{"compound": "La4Ni2O9", "space_group": "P2/c", "method": "r2SCAN+U", "mean atomic volume [A^3/atom]": 13}
{"compound": "MgTeBr", "space_group": "P2/m, No. 10", "method": "r2SCAN+rVV10", "shear modulus [GPa]": 20, "Young's modulus E [GPa]": 52}
{"compound": "Sn4S5", "space_group": "P213, No. 198", "method": "DFT-HSE06", "calculated E_g (direct) [eV]": 1.79}
{"compound": "LuS2", "space_group": "Pnma, No. 62", "method": "vdW-DF3-opt2", "crystallographic density D_x [g/cc]": 7.03, "ΔE vs. competing phases [meV atom⁻¹]": 16}